Computed values

Li<sub>5</sub>Fe<sub>4</sub>Co<sub>2</sub>As<sub>6</sub> in Cmm2, #35 / DFT-r2SCAN / density ρ: 5.14 g/cm³ / decomposition energy ΔE<sub>d</sub> (compound minus competing phases): 55 meV/atom / atomisation energy per atom: 3.55 eV per atom / electronic density of states at the Fermi level N(E<sub>F</sub>): 0.28 per eV per atom
Ag<sub>2</sub>IrWO<sub>6</sub> in C2, #5 / DFT-r2SCAN / E<sub>form</sub>: -1.13 eV per atom
Li2Bi4Se7 in R-3m / r2SCAN+D4 / rigidity modulus: 11 GPa / elastic modulus (E): 29 GPa
Th<sub>14</sub>Hf<sub>7</sub>TiO<sub>44</sub>(110) slab in P1, #1 / DFT-r2SCAN / γ<sub>surf</sub>: 1.46 J/m²
MoMn<sub>3</sub>As<sub>3</sub> in P-1, #2 / r2SCAN+rVV10 / atomic volume: 16.7 A^3/atom
Mg2Al2O5 in C2/m / DFT-r2SCAN / density ρ: 3.60 g/cm³ / decomposition energy ΔE<sub>d</sub> (compound minus competing phases): 38 meV/atom / atomisation energy per atom: 5.91 eV per atom
La2Mg2Te5 in Pmc21 / r2SCAN+rVV10 / computed E<sub>gap</sub>: 0.62 eV
Bi4As2Se3 in P-3m1 / r2SCAN+D4 / rigidity modulus: 26 GPa / elastic modulus (E): 64 GPa
TaBeB in I41md / DFT-r2SCAN / E<sub>form</sub>: -0.73 eV per atom
Sr<sub>2</sub>Ca<sub>3</sub>O<sub>5</sub> in C2/m, #12 / DFT-r2SCAN / computed min. direct gap: 3.91 eV
ScRhCu<sub>2</sub> in P3, #143 / DFT-r2SCAN / density ρ: 8.09 g/cm³ / decomposition energy ΔE<sub>d</sub> (compound minus competing phases): 37 meV/atom / atomisation energy per atom: 4.81 eV per atom / electronic density of states at the Fermi level N(E<sub>F</sub>): 0.30 per eV per atom
Cu<sub>2</sub>BeO<sub>4</sub> in Fd-3m, #227 / r2SCAN+U / computed E<sub>gap</sub>: 0.72 eV
Mn<sub>2</sub>Fe<sub>3</sub>Co<sub>7</sub>Ga<sub>2</sub> in R-3m, #166 / DFT-r2SCAN / E<sub>form</sub>: -0.23 eV per atom
LiFe<sub>4</sub>N<sub>4</sub> in I4/m, #87 / DFT-r2SCAN / magnetization M: 0.00 μB/atom
YTaN in Pmmn, #59 / DFT-r2SCAN / atomic volume: 15.9 A^3/atom
Ba2Mn2Cu5Ge2As2 in I4/mmm / DFT-r2SCAN / maximum atomic magnetic moment μ<sub>max</sub>: 3.93 μB / μ_0M_s: 0.00 T / absolute DOS spin polarization at E<sub>F</sub>: 0.00 % / energy advantage of parallel spin alignment over the best alternative arrangement: -427 meV per magnetic atom
Ge<sub>2</sub>WO<sub>7</sub> in Immm, #71 / r2SCAN+rVV10 / atomic volume: 12.2 A^3/atom
CaNi<sub>2</sub>Si<sub>2</sub>(105) slab in I4/mmm, #139, treated as non-magnetic / DFT-r2SCAN / work function φ: 3.58 eV
IrCu2Ag in P4/mmm / DFT-r2SCAN (remark: the magnetic order is undecided) / magnetization M: 0.16 μB/atom
NiZrSnO<sub>6</sub> in P2<sub>1</sub>2<sub>1</sub>2, #18 / r2SCAN+U+rVV10 / E<sub>form</sub>: -2.10 eV per atom
ScHfPt<sub>6</sub> in R-3m, #166 / DFT-r2SCAN / atomic volume: 15.9 A^3/atom
SiB<sub>2</sub>O<sub>5</sub> in P3<sub>1</sub>21, #152, treated as non-magnetic / r2SCAN+rVV10 / density ρ: 2.49 g/cm³ / atomisation energy per atom: 6.68 eV per atom
hexagonal BaTcO<sub>3</sub> / DFT-r2SCAN / bulk modulus B: 141 GPa
Fe<sub>2</sub>MnAl in P4/mmm, #123 / LDA, by the generalised Bloch theorem / GBT spin-spiral energy gain ΔE vs. the lowest collinear state: 0.0 meV per magnetic atom